compound  space group  method  result
Cu2SiTe3  Fdd2  PET-OMat-S+D3(BJ) (machine-learned potential)  Hill-averaged shear modulus G$_{H}$ 23.12 GPa; Hill-averaged Young's modulus 61.35 GPa; ν$_{VRH}$ 0.327; v$_{L}$ (polycrystal) 3.911 km/s; transverse wave speed c$_{T}$ in a polycrystalline solid 1.984 km/s; θ$_{D}$^el 225.4 K
PtIrNb$_{2}$Ca  Fmm2  PET-OMAD-S (machine-learned potential)  Hill-averaged shear modulus G$_{H}$ 43.56 GPa; Hill-averaged Young's modulus 118.7 GPa; ν$_{VRH}$ 0.362; v$_{L}$ (polycrystal) 4.511 km/s; transverse wave speed c$_{T}$ in a polycrystalline solid 2.095 km/s; θ$_{D}$^el 256.6 K
Ag2Ga2TeSe3  P1  PET-OMat-S (machine-learned potential)  Hill-averaged shear modulus G$_{H}$ 12.26 GPa; Hill-averaged Young's modulus 32.09 GPa; highest phonon frequency at q = 0 for the cell used in the calculation 250.5 cm^-1; ν$_{VRH}$ 0.308; v$_{L}$ (polycrystal) 2.839 km/s; transverse wave speed c$_{T}$ in a polycrystalline solid 1.495 km/s
AlAuSeS  Cm  r2SCAN  Hill-averaged shear modulus G$_{H}$ 27.45 GPa; Hill-averaged Young's modulus 73.67 GPa; alloy formation enthalpy from the R$\bar{3}$m parent compounds AuAlS$_{2}$ and AuAlSe$_{2}$ 6.339 meV/atom; ν$_{VRH}$ 0.342; v$_{L}$ (polycrystal) 4.164 km/s; transverse wave speed c$_{T}$ in a polycrystalline solid 2.040 km/s
LuScO3  P63/mmc  SevenNet-l3i5+D3(BJ) (machine-learned potential)  Hill-averaged shear modulus G$_{H}$ 70.07 GPa; Hill-averaged Young's modulus 184.0 GPa; elastic modulus C$_{11}$ 267.3 GPa; elastic modulus C$_{12}$ 141.3 GPa; elastic modulus C$_{13}$ 112.4 GPa; elastic modulus C$_{33}$ 221.8 GPa
Cs4CuAgNb2S8  F222  PET-OMat-S (machine-learned potential)  Hill-averaged shear modulus G$_{H}$ 7.33 GPa; Hill-averaged Young's modulus 18.95 GPa; highest phonon frequency at q = 0 for the cell used in the calculation 426.0 cm^-1; alloy formation enthalpy from the Fddd parent compounds Cs$_{2}$AgNbS$_{4}$ and Cs$_{2}$CuNbS$_{4}$ 5.784 meV/atom; ν$_{VRH}$ 0.293; v$_{L}$ (polycrystal) 2.649 km/s
Cu$_{3}$Ni$_{2}$Pt  P3m1  EAM (force field)  Hill-averaged shear modulus G$_{H}$ 53.43 GPa; Hill-averaged Young's modulus 142.9 GPa; elastic modulus C$_{11}$ 235.3 GPa; elastic modulus C$_{12}$ 112.0 GPa; elastic modulus C$_{13}$ 91.37 GPa; elastic modulus C$_{33}$ 258.7 GPa
MgCa$_{3}$Ba$_{4}$Ge$_{4}$  Pm  PET-OMAD-S (machine-learned potential)  Hill-averaged shear modulus G$_{H}$ 18.19 GPa; Hill-averaged Young's modulus 45.65 GPa; highest phonon frequency at q = 0 for the cell used in the calculation 200.7 cm^-1; alloy formation enthalpy from the Pnma parent compounds BaCaGe and BaMgGe 4.867 meV/atom; ν$_{VRH}$ 0.255; v$_{L}$ (polycrystal) 3.541 km/s
NbTaSr$_{2}$N$_{2}$O$_{4}$  I4  HSE06  Hill-averaged shear modulus G$_{H}$ 93.49 GPa; Hill-averaged Young's modulus 225.1 GPa; alloy formation enthalpy from the I4cm parent compounds SrNbNO$_{2}$ and SrTaNO$_{2}$ 1.831 meV/atom; ν$_{VRH}$ 0.204; v$_{L}$ (polycrystal) 6.089 km/s; transverse wave speed c$_{T}$ in a polycrystalline solid 3.713 km/s
t-VLaO$_{4}$  -  PBEsol  Hill-averaged shear modulus G$_{H}$ 34.74 GPa; Hill-averaged Young's modulus 94.69 GPa; elastic modulus C$_{11}$ 197.6 GPa; elastic modulus C$_{12}$ 37.39 GPa; elastic modulus C$_{13}$ 76.77 GPa; elastic modulus C$_{33}$ 295.4 GPa
Cd2HgO3  Cc  SevenNet-0+D3(BJ) (machine-learned potential)  Hill-averaged shear modulus G$_{H}$ 32.90 GPa; Hill-averaged Young's modulus 87.91 GPa; highest phonon frequency at q = 0 for the cell used in the calculation 494.3 cm^-1; alloy formation enthalpy from the C2/c parent compounds HgO and CdO 18.24 meV/atom; ν$_{VRH}$ 0.336; v$_{L}$ (polycrystal) 3.790 km/s
NiPd$_{2}$CoFe$_{4}$  P4mm  PET-OMat-S (machine-learned potential)  Hill-averaged shear modulus G$_{H}$ 67.03 GPa; Hill-averaged Young's modulus 174.0 GPa; elastic modulus C$_{11}$ 230.0 GPa; elastic modulus C$_{12}$ 58.58 GPa; elastic modulus C$_{13}$ 128.6 GPa; elastic modulus C$_{33}$ 211.9 GPa